Calculated properties

Compound  Space group  System  Theory  Result
In4AsP3  P-43m  Cl on P's site, an ordered alloy  r²SCAN+rVV10  nearest-neighbour Cl–In distance, charge state +2 2.84 Å; off-center displacement of Cl (charge state +2) 0.02 Å; nearest-neighbour Cl–In distance, charge state 0 2.58 Å; off-center displacement of Cl (charge state 0) 1.07 Å
wurtzite indium(III) nitride  P63mc, #186  chlorine incorporated on the nitrogen sublattice  HSE06 hybrid DFT  nearest-neighbour Cl–In distance, charge state +2 2.57 Å; off-center displacement of Cl (charge state +2) 0.07 Å
bixbyite In2O3  Ia-3  Cl on O's site  r2SCAN meta-GGA  nearest-neighbour Cl–In distance, charge state +1 2.40 Å; off-center displacement of Cl (charge state +1) 0.32 Å